Calculations on the reaction SiCl2(g) → SiCl2* (addition to dangling bonds; one Si atom bonds to the bare site) at a bare C atom on otherwise hydrogen-covered 4H-SiC(000-1) (a neighbouring C bears H, 0.98 nm² cell) with rev-vdW-DF2//r2SCAN+rVV10 (remark: not checked against measurements) yield a reaction energy with the separated reactants as the zero of energy, to the product of -2.31 eV.